## hexagonal AlHf6SiC4 (space group P-6m2), constrained to the Ti6AlSiC4 lattice
PBE results
electronic density of states near the Fermi level (within about 0.4 eV): 0.259 states/eV per atom

## orthorhombic InB3N4 (space group Imm2), at 3 GPa
LDA results
electronic density of states near the Fermi level (within about 0.2 eV): 0.062 states/eV per atom

## hexagonal FeNi3 (space group P-6m2)
PBE results
electronic density of states near the Fermi level (within about 0.2 eV): 1.195 states/eV per atom
mean Fermi speed: 2.497 10⁵ m/s
near-E_F spin polarization: -69.56 %
largest on-site spin moment: 2.484 Bohr magnetons
direction-averaged Drude plasma frequency: 5.592 eV
ħω_p,ab: 5.967 eV
expt.: FeNi3 (Pm-3m): ordered moment = 3 μB (for Fe, ordered alloy, approximate value, neutron scattering)

## rhombohedral VTaLi2O6 (space group R3), +1% axial strain in the [0001] direction
optB88-vdW results
remark: doubtful
m_e*: 2.60 m_e

## tetragonal Pb4AuRh (space group I422), +0.8% axial strain in the [110] direction
r²SCAN results
electronic density of states near the Fermi level (within about 0.2 eV): 0.491 states/eV per atom

## monoclinic Mg10GeBi (space group C2)
AM05 results
electronic density of states near the Fermi level (within about 0.4 eV): 0.437 states/eV per atom

## tetragonal ordered Hf0.75Zr0.25O2 (space group P-42m), +0.5% axial strain in the [001] direction
PBE results
strain energy per atom: 0.165 meV atom⁻¹
uniaxial stress (+ tensile, − compressive): 1.282 GPa

## rhombohedral ZrAl2BaO6 (space group R32), at 12 GPa
PBE results
computed band gap: 3.12 eV